Calculated properties

ScAl3N4 (scandium aluminum nitride) in Amm2, #38, C2 ordering / HSE06 / cell volume per atom: 11.4 Å3/atom
Ru2Al3 in I4/mmm, at 7.5 GPa / HSE06 / theoretical band gap: 0.00 eV